When monoclinic La3Tl3S3TeSe2 in #8 (+5.4% [100]/[010] shear strain) is calculated with DFT-PBEsol, the lowest zone-center optical phonon frequency (negative if imaginary) is 31.50 cm-1, the average high-frequency dielectric constant is 8.114 and the mean long-wavelength refractive index is 2.848. When rhombohedral calcium metagermanate in #148 is calculated with DFT-HSE06, the theoretical energy band gap is 5.83 eV.